1. ordered Cs0.5Rb0.5Br in P-3m1, superlattice, 2/2 stacking: PBEsol volume 43 Å³ per atom